[HSE06] alpha-quartz SiO2 [P3221], B on Si's site, charge 0, spin 1/2, about C1 symmetry, nucleus: O with 1 Si at 1.66 Å, with the most spin: p-orbital spin population in the atom's PAW sphere = 0.720 electrons